First-principles data

We ran DFT-r2SCAN on SrPt3Be2 (space group P6/mmm) and found that its theoretical density is 12.23 g/cc and its electronic density of states at the Fermi level N(E<sub>F</sub>) is 0.26 per eV per atom.

When TaVO<sub>5</sub> (space group Cmcm) (temperature: 300) is calculated with DFT-PBEsol, the maximum directional κ<sub>lat</sub> at T = 300 K from the phonon BTE with PBEsol force constants is 3.11 W/m-K, the orientation-averaged κ<sub>ph</sub> at 300 K with all elements monoisotopic, from PBEsol Boltzmann transport is 2.37 W/m-K, the PBEsol-BTE ratio of four-phonon to total scattering for heat-transporting modes at T = 300 K is 24 %, the Λ<sub>50</sub> (PBEsol phonon BTE, 300 K) is 3.7 nm, the lattice thermal conductivity along the a axis at 300 K from the Boltzmann transport equation with the PBEsol functional is 2.68 W/m-K and the PBEsol phonon thermal conductivity in the b direction at 300 K from Boltzmann transport theory is 1.33 W/m-K.

When PbZrCl<sub>2</sub> (space group P-3m1) is calculated with r²SCAN+rVV10, the net magnetization is 0.00 μ_B/atom.

We ran DFT-PBEsol on PbAc<sub>2</sub>Th<sub>2</sub>O<sub>6</sub> (space group I4/mmm) and found that its theoretical density is 9.58 g/cc and its electronic density of states at the Fermi level N(E<sub>F</sub>) is 0.09 per eV per atom.

We ran DFT-r2SCAN on Cs<sub>2</sub>ZnSiTe<sub>4</sub> (space group C2) and found that its pressure coefficient of the mean refractive index is 118.86 10⁻³ per GPa, its max. stress optical coefficient (SOC) is 78.63 per TPa, its largest longitudinal-mode acousto-optic figure of merit is 491.61 10⁻¹⁵ s³/kg and its maximum Brillouin figure of merit n⁷p²/(ρv) is 2099.2 10⁻⁹ m² s/kg.

We ran r²SCAN with independent particles and HSE06's gap on RbNaSn<sub>2</sub>P<sub>2</sub> (space group P-3m1) and found that its variation of the optical absorption onset with polarisation is 0.85 eV.

When Ag<sub>5</sub>Ge (space group R32) is calculated with r²SCAN with the coupling to phonons, the γ (r2SCAN) is 6.41 mJ/(mol K²).

When Y3Sc6Tl2PbC3 (space group P4/mmm) is calculated with anisotropic Eliashberg theory in PBEsol, the T<sub>c</sub> (aniso. Eliashberg) is 0.0 K.

We ran DFT-r2SCAN on CaMgIn4Sn2 (space group P4/mmm) and found that its spectral width of the hyperbolic region is 0.00 eV, its chroma C* is 1, its CIELAB L* is 92, its CIELAB a* is 1, its CIE b* is 1 and its minimum plasma energy over polarizations is 7.43 eV.

We ran r²SCAN+rVV10 on ThTe<sub>2</sub>I<sub>2</sub> (space group C2/m) and found that its conduction-band effective mass is 0.43 m_e.

When L21 YAu<sub>2</sub>In is calculated with isotropic Eliashberg theory in r²SCAN, the T<sub>c</sub> (iso. Eliashberg, r2SCAN) is 1.6 K.

When Na<sub>2</sub>HfSe<sub>3</sub> (space group C2/m) is calculated with r²SCAN+rVV10, the theoretical density is 5.49 g/cc, the energy above the convex hull of competing phases is -130 meV atom⁻¹ and the E<sub>coh</sub> is 4.37 eV atom⁻¹.

We ran DFT-r2SCAN on RbRhP (space group P4/nmm) and found that its phonon contribution to the resistivity at T = 300 K along the best-conducting axis is 16.34 μΩ-cm, its resistivity anisotropy ρ<sub>max</sub>/ρ<sub>min</sub> is 16.66, its ρ<sub>ph</sub>(77 K) from Ziman's formula with r2SCAN is 3.12 μΩ-cm, its r2SCAN phonon-limited TCR at 300 K is 0.384 % per K, its Drude mean free time of electrons at 300 K from the r2SCAN functional is 21.8 fs and its Drude plasma frequency calculated with r2SCAN is 3.07 eV.

We ran DFT-r2SCAN on Heusler Pd<sub>2</sub>HfAl (space group Fm-3m) and found that its theoretical density is 10.65 g/cc, its energy above the convex hull of competing phases is -15 meV atom⁻¹ and its electronic density of states at the Fermi level N(E<sub>F</sub>) is 0.54 per eV per atom.

We ran r²SCAN+rVV10 on γ-lead orthovanadate and found that its formation energy from the elements is -2.09 eV atom⁻¹. In experiments on Pb3V2O8 (P21/c), the formation enthalpy is -2374 kJ/mol, or -1.893 eV/atom (298 K).

When Li<sub>4</sub>SrP<sub>2</sub> (space group R-3m) is calculated with DFT-r2SCAN, the conduction-band effective mass is 0.46 m_e.

When RbWCl6 (space group R-3) is calculated with DFT-HSE06, the calculated minimum vertical gap between the valence and conduction bands is 1.23 eV.

When beta-Pd<sub>2</sub>As is calculated with DFT-r2SCAN, the solar-weighted absorptance of a planar surface is 41 %, the plasmonic FOM (−Re ε/Im ε) at 633 nm is 0.30, the R at 633 nm is 60 %, the visible light transmission (VLT) at 10 nm film thickness is 25 %, the difference in reflectivity between polarization directions at a wavelength of 633 nm is 8 points and the second-highest principal plasma energy divided by the highest is 1.

We ran r²SCAN+rVV10 on BaB<sub>2</sub>Se<sub>6</sub> (space group Cmce) (remark: without LO-TO splitting) and found that its highest-frequency Γ mode without LO–TO splitting is 651 cm⁻¹.

We ran DFT-r2SCAN on Sr<sub>2</sub>PdH<sub>6</sub> (space group Fm-3m) and found that its theoretical density is 4.33 g/cc, its E<sub>coh</sub> is 2.88 eV atom⁻¹ and its electronic density of states at the Fermi level N(E<sub>F</sub>) is 0.215 per eV per atom.

When Li<sub>2</sub>TlO(OH) (space group Amm2) is calculated with DFT-r2SCAN, the m*<sub>DOS</sub>,e is 0.96 m_e, the electron effective mass in the lightest direction is 0.22 m_e, the effective electron mass m<sub>n</sub>* in the direction of largest mass is 3.23 m_e, the energy separation to the next conduction band at the CBM is 4.46 eV, the m*<sub>DOS</sub>,h is 2.04 m_e and the minimum eigenvalue of the hole effective-mass tensor is 0.47 m_e.

When HfSbTe (space group Immm) is calculated with r²SCAN+D4, the volume is 25.2 Å³ per atom.

We ran DFT-r2SCAN on orthorhombic perovskite lanthanum gallate and found that its formation energy from the elements is -2.97 eV atom⁻¹.

We ran the Wannier-Mott model (on r²SCAN's masses and permittivity) on LiMoS2 (space group P-1) and found that its Wannier-Mott exciton radius is 8.5 Å and its excitonic binding energy E<sub>B</sub> from the Mott–Wannier model is 0.077 eV.